Calculated properties

Formula & Symmetry & Case & Theory & Remark & Result \\
\hline
beta-Si$_3$N$_4$ & P6$_3$/m, No. 176 & $\mathrm{O_{N}}$–$\mathrm{Si_{N}}$ pair, charge 0, on the N site with 3 Si at 1.73 to 1.74 Å, atom: O with 3 Si at 1.70 to 1.92 Å, part of the defect & HSE06 ΔSCF on r²SCAN geometries & such values missed their lab check & core-level O 1s binding-energy shift (relative to O on N's site at charge +1) -1.08 eV \\
a-In–Ga–Zn–O with cation ratio In:Ga:Zn = 2:1:1 & - & O atom (neighbours In at 2.08 Å (which has 6 O), In at 2.15 Å (4 O), In at 2.15 Å (5 O), In at 2.57 Å (5 O); 3.49 Å from the defect) at an O vacancy (charge 0; the missing O was bonded to 4 In; nearest metals In at 1.9 Å, In at 2.2 Å, In at 2.6 Å, In at 2.7 Å and Zn at 3.2 Å) & r²SCAN ΔSCF & not checked against measurements; a learned potential made the glass & core-level O 1s binding-energy shift (relative to its element's mean in the defect-free film) -0.04 eV \\